| formula | case | theory | remark | increase in I_IR per cell, reported as one line of the same peak amplitude [km/mol] |
|---|---|---|---|---|
| low-cristobalite SiO2(101) (single-silanol coverage: 4.9 nm⁻²) | gain peak (mostly the O-H stretch of OH bonded to Si) in the infrared difference spectrum (after less before, reacting groups only, field normal to the surface, 20 cm-1 line width) of the step O-SiMe3* + AlCl3 → O-AlCl2* + SiMe3Cl (earlier: SiMe3(NMe2) binds at O-H and loses NMe2 as HNMe2), 1.6 nm² surface cell | r2SCAN+rVV10 | not checked against measurements; the product may have lower forms | 5.8 |